First-principles data

We ran transition-state theory on rev-vdW-DF2//r2SCAN+rVV10 on bis(cyclopentadienyl)cobalt adsorbed on bare TiN(100) (1.16 nm² cell, gas at 10 Pa) (remark: not checked against measurements) and found that its log10 of the equilibrium fractional coverage by the intact molecule, ignoring reactions (250 °C) is -5.9.
We ran transition-state theory on r2SCAN+rVV10 on H2 adsorbed on amorphous HfO2 with 6.7 OH per nm², carrying the product of Ru(tmm)(CO)3 → Ru(tmm)(CO)2* + CO (1.19 nm² cell, gas at 10 Pa) (remark: not checked against measurements; one patch of a glass that a learned potential made) and found that its log10 of the equilibrium fractional coverage by the intact molecule, ignoring reactions (250 °C) is -7.4.
When tris(tert-butoxy)(hydroxy)silane adsorbed on a full inhibitor layer of aniline (bound by aniline → C6H6N* + ½ H2; 1.9 per nm²) on clean Ru(0001) (1.57 nm² cell, gas at 10 Pa) is calculated with transition-state theory on r2SCAN+rVV10 (remark: not checked against measurements; with estimated vibrations), the log10 of the equilibrium fractional coverage by the intact molecule, ignoring reactions (250 °C) is -1.5.
When MoO2Cl2 adsorbed on a full inhibitor layer of butanethiol (bound by BuSH → C4H9S* + ½ H2; 6.1 per nm²), less one molecule per cell, on clean W(110) (1.48 nm² cell, gas at 10 Pa) is calculated with transition-state theory on rev-vdW-DF2//r2SCAN+rVV10 (remark: not checked against measurements; it binds more strongly between the inhibitors; the adsorbed precursor is ionized, so this holds only at about one per cell; the reference layer relaxed to a lower form; with estimated vibrations), the log10 of the equilibrium fractional coverage by the intact molecule, ignoring reactions (400 °C) is -7.1.
When H2 adsorbed on a full inhibitor layer of 3-hexyne (bound by hexyne + H* → C6H11*; 2.7 per nm²) on amorphous MoO₃, OH coverage 4.1 nm⁻² (native MoOx model) (1.46 nm² cell, gas at 10 Pa) is calculated with transition-state theory on r2SCAN+rVV10 (remark: this method missed its lab check on layers' densities and losses; one patch of a glass that a learned potential made), the log10 of the equilibrium fractional coverage by the intact molecule, ignoring reactions (250 °C) is -8.2.
We ran transition-state theory on rev-vdW-DF2//r2SCAN+rVV10 on MoCl5 adsorbed on a full inhibitor layer of bis(dimethylamino)dimethylsilane (bound by SiMe2(NMe2)2 + H* → SiC4H12N* + C2H7N; 2.0 per nm²) on β-Si₃N₄(0001) with 6.0 × 10¹⁴ cm⁻² OH and 6.0 × 10¹⁴ cm⁻² NH (1.50 nm² cell, gas at 10 Pa) (remark: not checked against measurements; the slab has a lower form; with estimated vibrations) and found that its log10 of the equilibrium fractional coverage by the intact molecule, ignoring reactions (400 °C) is -9.0.
When dimethylbis(methylcyclopentadienyl)hafnium adsorbed on clean Cu(111) (1.48 nm² cell, gas at 10 Pa) is calculated with transition-state theory on rev-vdW-DF2//r2SCAN+rVV10 (remark: this method missed its lab check on desorption), the log10 of the equilibrium fractional coverage by the intact molecule, ignoring reactions (250 °C) is -5.4.
When MoO2Cl2 adsorbed on a full inhibitor layer of butanethiol (bound by BuSH → C4H9S* + ½ H2; 7.0 per nm²), less one molecule per cell, on clean Rh(111) (0.99 nm² cell, gas at 10 Pa) is calculated with transition-state theory on rev-vdW-DF2//r2SCAN+rVV10 (remark: not checked against measurements; its electronic state is in doubt; r2SCAN+rVV10's magnetism here may be an artefact; the reference layer relaxed to a lower form; with estimated vibrations), the log10 of the equilibrium fractional coverage by the intact molecule, ignoring reactions (400 °C) is -8.7.
When GaCl3 adsorbed on a full inhibitor layer of aniline (bound by aniline + OH* → C6H6N* + H2O; 4.5 per nm²) on OH-terminated amorphous Al₂O₃ (7.2 OH nm⁻²) (1.11 nm² cell, gas at 10 Pa) is calculated with transition-state theory on rev-vdW-DF2//r2SCAN+rVV10 (remark: not checked against measurements; one patch of a glass that a learned potential made; the slab has a lower form; with estimated vibrations), the log10 of the equilibrium fractional coverage by the intact molecule, ignoring reactions (250 °C) is -10.9.
We ran transition-state theory on optB88-vdW//r2SCAN+rVV10 on H2 adsorbed on wurtzite CoO(0001) with 5.7 bridging OH per nm² (a model of cobalt's native oxide), carrying the product of MoOF4 → MoOF3* + F* (1.40 nm² cell, gas at 10 Pa) (remark: not checked against measurements; the precursor's own reaction is doubtful; this method nearly closes the oxide's gap) and found that its log10 of the equilibrium fractional coverage by the intact molecule, ignoring reactions (250 °C) is -7.5.
We ran transition-state theory on r2SCAN+rVV10 on tetrakis(dimethylamido)hafnium adsorbed on a full inhibitor layer of butanethiol (bound by BuSH + OH* → C4H9S* + H2O; 5.5 per nm²) on hydroxylated w-ZnO(0001) with 5.6 bridging OH nm⁻² (1.44 nm² cell, gas at 10 Pa) (remark: not checked against measurements; the polar slab has an unscreened field; with estimated vibrations) and found that its log10 of the equilibrium fractional coverage by the intact molecule, ignoring reactions (250 °C) is -10.7.
When methoxo(methyl)bis(methylcyclopentadienyl)hafnium adsorbed on Si(100)-2×1 fully covered by H–Si–Si–NH₂ dimers with the same orientation along the row (1.18 nm² cell, gas at 10 Pa) is calculated with transition-state theory on ωB97M-V//r2SCAN+rVV10 (remark: not checked against measurements; crowded by its periodic images), the log10 of the equilibrium fractional coverage by the intact molecule, ignoring reactions (250 °C) is -7.6.
When H2 adsorbed on methylated amorphous SiO2 (a model of SiOCH), with 2.8 Si-CH3 and 1.4 OH per nm², carrying the product of O-H* + Ru(EtCp)(NC4H4) → O-Ru(EtCp)* + pyrrole (1.45 nm² cell, gas at 10 Pa) is calculated with transition-state theory on r2SCAN+rVV10 (remark: not checked against measurements; one patch of a glass that a learned potential made; the reference surface relaxed to a lower form; the slab may have a lower form), the log10 of the equilibrium fractional coverage by the intact molecule, ignoring reactions (250 °C) is -5.3.
We ran transition-state theory on rev-vdW-DF2//r2SCAN+rVV10 on HfCl4 adsorbed on a full inhibitor layer of trimethoxy(propyl)silane (bound by Si(nPr)(OMe)3 → SiC6H15O3* + ½ H2; 1.4 per nm²), less one molecule per cell, on clean Co(0001) (1.47 nm² cell, gas at 10 Pa) (remark: not checked against measurements; the inhibitors move aside, over an unknown barrier; with estimated vibrations) and found that its log10 of the equilibrium fractional coverage by the intact molecule, ignoring reactions (250 °C) is 0.0.
When tetrakis(dimethylamido)hafnium adsorbed on a full inhibitor layer of 3-hexyne (bound by hexyne + H* → C6H11*; 2.7 per nm²) on amorphous WO₃ with 4.1 OH/nm² (model of the native oxide on W) (1.46 nm² cell, gas at 10 Pa) is calculated with transition-state theory on rev-vdW-DF2//r2SCAN+rVV10 (remark: not checked against measurements; a structure isn't fully relaxed; one patch of a glass that a learned potential made; with estimated vibrations), the log10 of the equilibrium fractional coverage by the intact molecule, ignoring reactions (250 °C) is -10.7.
We ran transition-state theory on rev-vdW-DF2//r2SCAN+rVV10 on tetrakis(dimethylamido)hafnium adsorbed on bare RuO2(110) (1.18 nm² cell, gas at 10 Pa) (remark: this method missed its lab check on desorption; its electronic state is in doubt; r2SCAN+rVV10's magnetism here may be an artefact) and found that its log10 of the equilibrium fractional coverage by the intact molecule, ignoring reactions (250 °C) is 0.0.
When HfCl4 adsorbed on a full inhibitor layer of butanethiol (bound by BuSH → C4H9S* + ½ H2; 5.7 per nm²), less one molecule per cell, on bare Ir(111) (1.59 nm² cell, gas at 10 Pa) is calculated with transition-state theory on optB88-vdW//r2SCAN+rVV10 (remark: not checked against measurements; with estimated vibrations), the log10 of the equilibrium fractional coverage by the intact molecule, ignoring reactions (250 °C) is -5.9.
We ran transition-state theory on r2SCAN+rVV10 on MoO2Cl2 adsorbed on a full inhibitor layer of iodoethane (bound by EtI → C2H5* + I*; 2.6 per nm²) on clean Mo(110) (1.54 nm² cell, gas at 10 Pa) (remark: not checked against measurements; the inhibitors move aside, over an unknown barrier; with estimated vibrations) and found that its log10 of the equilibrium fractional coverage by the intact molecule, ignoring reactions (400 °C) is 0.0.
When tetrakis(dimethylamido)hafnium adsorbed on a full inhibitor layer of aniline (bound by aniline + OH* → C6H6N* + H2O; 3.3 per nm²), less one molecule per cell, on hydroxylated hexagonal La2O3(0001), with 10.0 OH per nm² (1.20 nm² cell, gas at 10 Pa) is calculated with transition-state theory on optB88-vdW//r2SCAN+rVV10 (remark: not checked against measurements; the slab has a lower form; the surface has many forms, and lower ones may exist; with estimated vibrations), the log10 of the equilibrium fractional coverage by the intact molecule, ignoring reactions (250 °C) is -5.0.
When MoCl5 adsorbed on a full inhibitor layer of butanethiol (bound by BuSH → C4H9S* + ½ H2; 6.5 per nm²) on bare NiAl(110) (0.92 nm² cell, gas at 10 Pa) is calculated with transition-state theory on r2SCAN+rVV10 (remark: not checked against measurements; the adsorbed precursor is ionized, so this holds only at about one per cell; with estimated vibrations), the log10 of the equilibrium fractional coverage by the intact molecule, ignoring reactions (400 °C) is -4.4.
We ran transition-state theory on r2SCAN+rVV10 on MoF6 adsorbed on bare WC(0001) with W termination (0.88 nm² cell, gas at 10 Pa) (remark: not checked against measurements) and found that its log10 of the equilibrium fractional coverage by the intact molecule, ignoring reactions (250 °C) is 0.0.
When tetrakis(dimethylamido)hafnium adsorbed on a full inhibitor layer of bis(dimethylamino)dimethylsilane (bound by SiMe2(NMe2)2 → SiC4H12N* + C2H6N*; 1.3 per nm²), less one molecule per cell, on bare cubic TaN(100), distorted (1.54 nm² cell, gas at 10 Pa) is calculated with transition-state theory on r2SCAN+rVV10 (remark: not checked against measurements; its electronic state is in doubt; the ideal slab's distortion is peculiar to this cell; with estimated vibrations), the log10 of the equilibrium fractional coverage by the intact molecule, ignoring reactions (250 °C) is 0.0.
We ran transition-state theory on rev-vdW-DF2//r2SCAN+rVV10 on (2,4-dimethylpentadienyl)(ethylcyclopentadienyl)ruthenium adsorbed on hydroxylated ZrO₂(-111) in the monoclinic phase, with 4.5 bridging OH/nm² (1.33 nm² cell, gas at 10 Pa) (remark: not checked against measurements) and found that its log10 of the equilibrium fractional coverage by the intact molecule, ignoring reactions (250 °C) is -6.9.